Calculated properties

With mBEEF, we obtain for Bi substituting for Te in Cu3NiTe4 (P-43m) (1 in 16) (remark: doubtful: it includes the strain energy of another functional's geometry) a substitution energy of 0.7 eV.
Calculations on C_{O} (site 5 of 5) in monoclinic Y2GeO5 (#15) (1/20 substitution) with r²SCAN+rVV10 yield a substitution energy of 8.3 eV.
Calculations on Cd_{Tl} in monoclinic TlTe (#15) (1/16 substitution) with LDA (remark: doubtful: it includes the strain energy of another functional's geometry) yield a substitution energy of 0.2 eV.
Calculations on Br substituting for Se (next to 2 Cd and 2 Zn) in Cd2ZnSe3 (Imm2) (1 in 15) with BEEF-vdW (remark: doubtful: it includes the strain energy of another functional's geometry) yield a substitution energy of 0.4 eV.
With PBEsol, we obtain for Mg_{Li} in triclinic LiCl2 (#2) (1/8 substitution) a substitution energy of -0.6 eV.
With r²SCAN, we obtain for La substituting for Ca in CaIn2Bi2 (P63/mmc) (1 in 6) (remark: doubtful: it includes the strain energy of another functional's geometry) a substitution energy of 0.1 eV.
Calculations on Re substituting for Pd in B2 PdCu (Pm-3m) (1 in 16) with r²SCAN+SOC (remark: doubtful: it includes the strain energy of another functional's geometry) yield a substitution energy of 2.2 eV.
Calculations on Zr substituting for Ca (10-fold site) in Ca3SiO (Imma) (1 in 18) with r²SCAN yield a substitution energy of 1.8 eV.